TlCsCl3 (Fm-3m, #225) (uniaxially strained by +2% along [110]) was studied in r2SCAN, where its CBM effective mass equals 0.30 m0.
Cd5PbS2Se4 (Cm, #8) (uniaxially strained by +1.5% along [010]) was studied in r2SCAN, where its CBM effective mass equals 0.22 m0.
A 2D form of ReNbS4 (ε_biax = +1.6% in plane) was studied in PBE, where its CBM effective mass equals 1.09 m0.
Within AM05, CdYRbN2 (P-4m2, #115) (remark: doubtful: the gap is so narrow that the bands may be inverted) is found to have a CBM effective mass of 0.23 m0.
Within rSCAN, BiAgSeTe (R3m, #160) ((11-20)-plane biaxial strain: +2.4%) (remark: doubtful: the k-points may have missed a band edge, or a crossing of bands) is found to have a CBM effective mass of 0.37 m0.
Within r²SCAN+rVV10, NbAgK2S4 (Fddd, #70) (remark: doubtful) is found to have a CBM effective mass of 1.67 m0.
Ga3InSe2S2 (P3m1, #156) (at a pressure of 1 GPa) was studied in optB86b-vdW, where its CBM effective mass equals 0.13 m0.
InAl5N6 (Cm) (-1.5% uniaxial strain along [100]) was studied in PBEsol+D3(BJ), where its CBM effective mass equals 0.31 m0.
Within SCAN, famatinite-type AlGa3As4 (uniaxially strained by +1% along [100]) is found to have a CBM effective mass of 0.06 m0.
Within LDA, monoclinic TaLaO4 (P2_1/c, #14) (uniaxially strained by +0.5% along [010]) (remark: doubtful) is found to have a CBM effective mass of 0.94 m0.
Within PBEsol, NbTaY2O8 (P2, #3) (at a pressure of 12 GPa) (remark: doubtful: the k-points may have missed a band edge, or a crossing of bands) is found to have a CBM effective mass of 2.84 m0.
Within LDA, SnZnO2 (P4/nmm) is found to have a CBM effective mass of 0.36 m0.